Calculated properties

Y2Cu3Ga [Fmmm] by r2SCAN → principal EFG component Vzz at the Ga site 6.46 ×10²¹ V/m², Ga-site field-gradient asymmetry parameter 0.17, magnitude of CQ(Ga) 26.7 MHz, highest NQR transition frequency for Ga 13.4 MHz